Simulation summary

formula & symmetry & system & functional & remark & calculated widest gap near the Fermi level [eV] & calculated gap between filled and empty levels [eV] & net spin moment of the cell [μB] & largest spin moment on one atom [μB] \\
\hline
In2MnZnF6 & Fm-3m & Sb substituting for Mn, 1 in 4 & DFT-HSE06 & doubtful: the moment doesn't fit the electron count, so bands are partly filled on this k-mesh & 3.637 & 0.000 & 14.75 & 4.470 \\